crystal & symmetry & system & method & direction-averaged hole mass m_h (harmonic mean) [m_e] \\
\hline
LiBS2 & R3m & at 4 GPa & PBE & 0.800 \\